At the PW91 level, the (010) surface of Al4P3As (space group Cm) (3.9 Å film) shows an electron affinity (EA) of 3.56 eV.